Computed values

## hexagonal As1 Ca1 Cu1 in P-6m2
LDA results
lowest optical-branch frequency at the BZ center (negative for an imaginary mode): 108.5 cm^-1